{"compound": "Pb2NbS5Se", "space_group": "No. 156", "method": "LDA", "density of states within about 0.2 eV of the Fermi level [states/eV per atom]": 0.359}
{"compound": "Ru3FeDy2Si4", "space_group": "No. 21", "method": "MACE-MPA-0 (machine-learned potential)", "remark": "without LO-TO splitting", "top optical phonon [cm-1]": 373}
{"compound": "Ni2Pt7Cu5W2", "space_group": "No. 121", "method": "EAM (force field)", "remark": "doubtful: it relaxed to a cell whose proportions differ from the given one's by over 8%", "volume [Å³/atom]": 13.5}
{"compound": "NiAg9Ta2", "space_group": "No. 123", "system": "on the lattice of Ta2Pt9Ni", "method": "GGA-PBEsol", "mean distance to the nearest neighbour [Å]": 2.725, "mean distance from the Ag site to its 12 nearest neighbours [Å]": 2.766}
{"compound": "ZnCuCoTi", "space_group": "No. 216", "method": "r²SCAN", "density [g/cm³]": 7.607, "mean distance to the nearest neighbour [Å]": 2.557, "lattice constant a [Å]": 5.904, "mean distance from the Cu site to its 8 nearest neighbours [Å]": 2.557}
{"compound": "Zn3BeTeS3", "space_group": "No. 46", "method": "r2SCAN0", "median energy of the optical transitions [eV]": 7.827}
{"compound": "CuOsC5N6O", "space_group": "No. 107", "method": "PBEsol+U", "net moment [μB/atom]": 0.07}
{"compound": "Cs2NaScCl6 double perovskite", "space_group": "Fm-3m", "method": "PET-MAD-S 1.6 (machine-learned potential)", "volume [Å³/atom]": 28.9}